DD-RSH-CAM with spin-orbit coupling gives Lu2Sc2O4(OH)2Se [R-3m, No. 166] a theoretical excess of the least direct gap over the band gap by DD-RSH-CAM of 0.00 eV. r2SCAN gives chalcopyrite Ga2SbAs an electronic permittivity by r2SCAN of 13.50. HSE06 gives In2ThSe3 [C2/m, No. 12] a theoretical band gap of 1.63 eV. HSEsol gives Ba2Cu2ZnO2Te2 [Cmce, No. 64] an energy of formation of -1.49 eV per atom.